First-principles data

1. Ba2SrB6O12 (space group R-3c), electrons: r²SCAN + spin-orbit coupling Seebeck coefficient at 600 K (doping 1e+18 per cm³) -515 μV/K, Seebeck coefficient at 600 K (doping 1e+19 per cm³) -319 μV/K, Seebeck coefficient at 600 K (doping 1e+20 per cm³) -141 μV/K
2. quartz-type boron arsenate, T = 300 K: DFT (r2SCAN) cubic forces at classical thermal displacements percent of harmonic 14, four phonon percent of heat carrying phonons scattering 15, tunnelling percent of conductivity 3
3. MgGe(PO4)2 (space group C2/m), T = 600 K: DFT (r2SCAN) median speed (heat carriers along the best direction) 3.6 km/s, median lifetime (heat carriers along the best direction) 2.2 ps
4. strontium gold scandium sulfide (SrAuScS3) (space group P21/m): DFT (r2SCAN) rms displacement along one axis at 298 K (Sr) 0.119 Å, rms displacement along one axis at 298 K (Au) 0.103 Å, rms displacement along one axis at 298 K (Sc) 0.093 Å, rms displacement along one axis at 298 K (S) 0.096 Å
5. zirconium tungsten oxide (ZrWO4) (space group I41/amd): r²SCAN+U rms displacement along one axis at 298 K (Zr) 0.056 Å, rms displacement along one axis at 298 K (W) 0.047 Å, rms displacement along one axis at 298 K (O) 0.064 Å
6. bismuth tungsten oxide (Bi6WO12) (space group R-3): r²SCAN+rVV10 specific heat at 300 K 0.246 J/(g K)
7. defect chalcopyrite CdGa2S4 (space group I-4): DFT (r2SCAN) (remark: signs depend on the cell's orientation) piezoelectric strain coefficient (d14) 5.9 pC/N, piezoelectric strain coefficient (d15) -2.4 pC/N, piezoelectric strain coefficient (d31) -2.0 pC/N, piezoelectric strain coefficient (d36) 8.4 pC/N
8. ordered MgTe0.75S0.25 (space group Pmn21): r²SCAN+rVV10 (remark: without LO-TO splitting) highest zone-center phonon 326 cm-1
9. BeSiAsP (space group I212121), holes: r²SCAN + spin-orbit coupling Seebeck coefficient at 300 K (doping 1e+18 per cm³) 478 μV/K, Seebeck coefficient at 300 K (doping 1e+19 per cm³) 287 μV/K, Seebeck coefficient at 300 K (doping 1e+20 per cm³) 131 μV/K, Seebeck coefficient at 300 K (doping 1e+21 per cm³) 44 μV/K
10. barium silver bismuth oxide (Ba3AgBiO6) (space group R-3c), T = 300 K: DFT (r2SCAN) lattice thermal conductivity within one 100 nm grain (a) 1.1 W/(m K), lattice thermal conductivity within one 100 nm grain (b) 1.1 W/(m K), lattice thermal conductivity within one 100 nm grain (c) 1.6 W/(m K)
11. YGa6 (space group P4/nbm): DFT (r2SCAN) (remark: has imaginary modes) most imaginary phonon frequency -22 cm-1, highest phonon frequency 262 cm-1
12. strontium lanthanum gallium oxide (SrLaGa3O7) (space group Cmm2): DFT (r2SCAN) (remark: signs depend on the cell's orientation) Pockels coefficient (r51) -0.82 pm/V, Pockels coefficient (r42) 0.41 pm/V, Pockels coefficient (r33) 0.40 pm/V, Pockels coefficient (r13) 0.26 pm/V, Pockels coefficient (r23) 0.05 pm/V
13. Sr5O(PO4)3 (space group P63/m): DFT (r2SCAN) highest phonon frequency 1099 cm-1, mean phonon frequency 411 cm-1, Debye temperature of the mean phonon frequency 788 K, widest phonon gap 342 cm-1, zero point energy 76.4 meV/atom, isochoric specific heat at 298 K 0.509 J/(g K)
14. Na3As (trisodium arsenide) (space group P63/mmc): HSE06 + spin-orbit coupling undoped Seebeck coefficient with scattering by density of states (600 K) -514 μV/K, undoped Seebeck coefficient with scattering by density of states (900 K) -321 μV/K
15. barium gadolinium oxide (BaGd2O4) (space group Fd-3m): DFT (r2SCAN) mean on site force constant (Ba) 121 N/m, mean on site force constant (Gd) 210 N/m, mean on site force constant (O) 127 N/m
16. Ba3NiTa2O9 (barium nickel tantalate) (space group P-3m1): r²SCAN+U vibrational free energy (50 K) 57 meV/atom, vibrational free energy (100 K) 54 meV/atom, vibrational free energy (200 K) 43 meV/atom, vibrational free energy (298 K) 22 meV/atom, vibrational free energy (600 K) -77 meV/atom, vibrational free energy (1000 K) -266 meV/atom